We ran r2SCAN+U on Ba3Zr2VO9 (C2/m) and found that its vibrational contribution to the free energy at 50 K is 55 meV/atom, its vibrational contribution to the free energy at 100 K is 53 meV/atom, its vibrational contribution to the free energy at 200 K is 41 meV/atom, its vibrational contribution to the free energy at 298 K is 21 meV/atom, its vibrational contribution to the free energy at 600 K is -79 meV/atom and its vibrational contribution to the free energy at 1000 K is -268 meV/atom. When Li2BaBe4O6 (P4/ncc) is calculated with r²SCAN, the vibrational contribution to the free energy at 50 K is 92 meV/atom, the vibrational contribution to the free energy at 100 K is 91 meV/atom, the vibrational contribution to the free energy at 200 K is 86 meV/atom, the vibrational contribution to the free energy at 298 K is 75 meV/atom, the vibrational contribution to the free energy at 600 K is 12 meV/atom and the vibrational contribution to the free energy at 1000 K is -123 meV/atom. When LaScTe3 (Pnma) is calculated with r2SCAN+rVV10, the vibrational contribution to the free energy at 50 K is 20 meV/atom, the vibrational contribution to the free energy at 100 K is 13 meV/atom, the vibrational contribution to the free energy at 200 K is -15 meV/atom, the vibrational contribution to the free energy at 298 K is -55 meV/atom, the vibrational contribution to the free energy at 600 K is -220 meV/atom and the vibrational contribution to the free energy at 1000 K is -500 meV/atom. When BaPt(AsO4)2 (P-3) is calculated with r²SCAN, the vibrational contribution to the free energy at 50 K is 72 meV/atom, the vibrational contribution to the free energy at 100 K is 70 meV/atom, the vibrational contribution to the free energy at 200 K is 59 meV/atom, the vibrational contribution to the free energy at 298 K is 41 meV/atom, the vibrational contribution to the free energy at 600 K is -50 meV/atom and the vibrational contribution to the free energy at 1000 K is -223 meV/atom. When CoGa2S4 (I-42m) is calculated with r²SCAN, the vibrational contribution to the free energy at 50 K is 43 meV/atom, the vibrational contribution to the free energy at 100 K is 40 meV/atom, the vibrational contribution to the free energy at 200 K is 26 meV/atom, the vibrational contribution to the free energy at 298 K is 2 meV/atom, the vibrational contribution to the free energy at 600 K is -112 meV/atom and the vibrational contribution to the free energy at 1000 K is -321 meV/atom. When Sr2LaPtO6 (P21/c) is calculated with r²SCAN, the vibrational contribution to the free energy at 50 K is 51 meV/atom, the vibrational contribution to the free energy at 100 K is 49 meV/atom, the vibrational contribution to the free energy at 200 K is 35 meV/atom, the vibrational contribution to the free energy at 298 K is 13 meV/atom, the vibrational contribution to the free energy at 600 K is -93 meV/atom and the vibrational contribution to the free energy at 1000 K is -291 meV/atom. When RbSbF6 (R-3) is calculated with r²SCAN, the vibrational contribution to the free energy at 50 K is 50 meV/atom, the vibrational contribution to the free energy at 100 K is 45 meV/atom, the vibrational contribution to the free energy at 200 K is 27 meV/atom, the vibrational contribution to the free energy at 298 K is 0.0 meV/atom, the vibrational contribution to the free energy at 600 K is -121 meV/atom and the vibrational contribution to the free energy at 1000 K is -338 meV/atom. When ZrTeO5 (C2/c) is calculated with r²SCAN, the vibrational contribution to the free energy at 50 K is 74 meV/atom, the vibrational contribution to the free energy at 100 K is 73 meV/atom, the vibrational contribution to the free energy at 200 K is 65 meV/atom, the vibrational contribution to the free energy at 298 K is 51 meV/atom, the vibrational contribution to the free energy at 600 K is -29 meV/atom and the vibrational contribution to the free energy at 1000 K is -188 meV/atom. When BaAg2SnF8 (P2/m) is calculated with r²SCAN, the vibrational contribution to the free energy at 50 K is 39 meV/atom, the vibrational contribution to the free energy at 100 K is 35 meV/atom, the vibrational contribution to the free energy at 200 K is 16 meV/atom, the vibrational contribution to the free energy at 298 K is -13 meV/atom, the vibrational contribution to the free energy at 600 K is -143 meV/atom and the vibrational contribution to the free energy at 1000 K is -372 meV/atom. When Sc2S3 (Fddd) is calculated with r²SCAN, the vibrational contribution to the free energy at 50 K is 43 meV/atom, the vibrational contribution to the free energy at 100 K is 41 meV/atom, the vibrational contribution to the free energy at 200 K is 28 meV/atom, the vibrational contribution to the free energy at 298 K is 6 meV/atom, the vibrational contribution to the free energy at 600 K is -102 meV/atom and the vibrational contribution to the free energy at 1000 K is -304 meV/atom. When Zr3Pt4Sb4 (I-42m) is calculated with r²SCAN, the vibrational contribution to the free energy at 50 K is 26 meV/atom, the vibrational contribution to the free energy at 100 K is 22 meV/atom, the vibrational contribution to the free energy at 200 K is 0.0 meV/atom, the vibrational contribution to the free energy at 298 K is -32 meV/atom, the vibrational contribution to the free energy at 600 K is -176 meV/atom and the vibrational contribution to the free energy at 1000 K is -427 meV/atom. We ran r2SCAN+rVV10 on Sb8Te9 (R-3m) and found that its vibrational contribution to the free energy at 50 K is 15 meV/atom, its vibrational contribution to the free energy at 100 K is 7 meV/atom, its vibrational contribution to the free energy at 200 K is -26 meV/atom, its vibrational contribution to the free energy at 298 K is -70 meV/atom, its vibrational contribution to the free energy at 600 K is -250 meV/atom and its vibrational contribution to the free energy at 1000 K is -550 meV/atom. When Y2ScSbO7 (Imma) is calculated with r²SCAN, the vibrational contribution to the free energy at 50 K is 66 meV/atom, the vibrational contribution to the free energy at 100 K is 65 meV/atom, the vibrational contribution to the free energy at 200 K is 56 meV/atom, the vibrational contribution to the free energy at 298 K is 40 meV/atom, the vibrational contribution to the free energy at 600 K is -46 meV/atom and the vibrational contribution to the free energy at 1000 K is -215 meV/atom. When KZn4Sb3O12 (R3) is calculated with r²SCAN, the vibrational contribution to the free energy at 50 K is 66 meV/atom, the vibrational contribution to the free energy at 100 K is 65 meV/atom, the vibrational contribution to the free energy at 200 K is 55 meV/atom, the vibrational contribution to the free energy at 298 K is 38 meV/atom, the vibrational contribution to the free energy at 600 K is -50 meV/atom and the vibrational contribution to the free energy at 1000 K is -221 meV/atom. We ran r²SCAN on Sn7GeO16 (Immm) and found that its vibrational contribution to the free energy at 50 K is 73 meV/atom, its vibrational contribution to the free energy at 100 K is 72 meV/atom, its vibrational contribution to the free energy at 200 K is 64 meV/atom, its vibrational contribution to the free energy at 298 K is 50 meV/atom, its vibrational contribution to the free energy at 600 K is -29 meV/atom and its vibrational contribution to the free energy at 1000 K is -188 meV/atom. When beta-brass (CuZn) (Pm-3m) is calculated with r²SCAN, the vibrational contribution to the free energy at 50 K is 27 meV/atom, the vibrational contribution to the free energy at 100 K is 22 meV/atom, the vibrational contribution to the free energy at 200 K is 1 meV/atom, the vibrational contribution to the free energy at 298 K is -31 meV/atom, the vibrational contribution to the free energy at 600 K is -174 meV/atom and the vibrational contribution to the free energy at 1000 K is -423 meV/atom.